Calculations on monoclinic SiSe<sub>2</sub>F<sub>5</sub> (C2/m) with r²SCAN+rVV10 yield a field gradient Vzz (Si) of 6.13 ×10²¹ V/m², a field gradient's asymmetry (Si) of 0.25, a field gradient Vzz (Se) of -37.9 ×10²¹ V/m² and a field gradient's asymmetry (Se) of 0.54.
With r2SCAN meta-GGA, we obtain for orthorhombic Hf<sub>4</sub>CoGa<sub>3</sub> (Pmm2) a field gradient Vzz (Co) of 5.00 ×10²¹ V/m², a field gradient's asymmetry (Co) of 0.54, a quadrupole coupling size (Co) of 50.8 MHz and a highest NQR line (Co) of 10.6 MHz.
With r2SCAN meta-GGA, we obtain for orthorhombic CsZnTiOF<sub>5</sub> (Imma) a field gradient Vzz (O) of -0.49 ×10²¹ V/m², a field gradient's asymmetry (O) of 0.22, a quadrupole coupling size (O) of 0.303 MHz and a highest NQR line (O) of 0.090 MHz.
Calculations on trigonal KCr<sub>2</sub>Cl<sub>6</sub> (P-31m) with r²SCAN+U+rVV10 yield a field gradient Vzz (K) of -1.29 ×10²¹ V/m², a field gradient's asymmetry (K) of 0.39, a quadrupole coupling size (K) of 1.87 MHz, a highest NQR line (K) of 0.960 MHz, a field gradient Vzz (Cr) of 5.35 ×10²¹ V/m² and a field gradient's asymmetry (Cr) of 0.04.
With r2SCAN meta-GGA, we obtain for trigonal Li<sub>2</sub>SnN<sub>2</sub> (P-3m1) a field gradient Vzz (N) of -1.54 ×10²¹ V/m², a field gradient's asymmetry (N) of 0.00, a quadrupole coupling size (N) of 0.763 MHz and a highest NQR line (N) of 0.573 MHz.
With r²SCAN+rVV10, we obtain for Sr3Ca3TiS8 (R-3m) a field gradient Vzz (Sr) of 3.47 ×10²¹ V/m², a field gradient's asymmetry (Sr) of 0.89, a quadrupole coupling size (Sr) of 25.6 MHz, a highest NQR line (Sr) of 3.97 MHz, a field gradient Vzz (Ca) of 1.29 ×10²¹ V/m² and a field gradient's asymmetry (Ca) of 0.19.
Calculations on monoclinic Na<sub>3</sub>Y<sub>2</sub>ScTe<sub>6</sub> (C2/m) with r²SCAN+rVV10 yield a field gradient Vzz (Y) of -0.103 ×10²¹ V/m², a field gradient's asymmetry (Y) of 0.67, a field gradient Vzz (Sc) of -0.44 ×10²¹ V/m², a field gradient's asymmetry (Sc) of 0.16, a quadrupole coupling size (Sc) of 2.33 MHz and a highest NQR line (Sc) of 0.499 MHz.
With r2SCAN meta-GGA, we obtain for rhombohedral MgNi<sub>6</sub>In<sub>8</sub> (R-3) a field gradient Vzz (Mg) of 2.64 ×10²¹ V/m², a field gradient's asymmetry (Mg) of 0.00, a quadrupole coupling size (Mg) of 12.7 MHz, a highest NQR line (Mg) of 3.82 MHz, a field gradient Vzz (Ni) of 0.59 ×10²¹ V/m² and a field gradient's asymmetry (Ni) of 0.81.
Calculations on KNa3Au2Sb2 (Pm) with r²SCAN+rVV10 yield a field gradient Vzz (K) of -1.13 ×10²¹ V/m², a field gradient's asymmetry (K) of 0.17, a quadrupole coupling size (K) of 1.64 MHz and a highest NQR line (K) of 0.825 MHz.
Calculations on triclinic Pd<sub>13</sub>Si<sub>2</sub> (P-1) with r2SCAN meta-GGA yield a field gradient Vzz (Si) of -1.74 ×10²¹ V/m² and a field gradient's asymmetry (Si) of 0.55.
With r²SCAN+U, we obtain for brannerite-type copper metavanadate (C2/m) a field gradient Vzz (Cu) of 17.7 ×10²¹ V/m², a field gradient's asymmetry (Cu) of 0.35, a quadrupole coupling size (Cu) of 94.2 MHz, a highest NQR line (Cu) of 48.0 MHz, a field gradient Vzz (V) of 4.89 ×10²¹ V/m² and a field gradient's asymmetry (V) of 0.53.
With r2SCAN meta-GGA, we obtain for MgCu2-type SrPt<sub>2</sub> a field gradient Vzz (Sr) of 0.00 ×10²¹ V/m².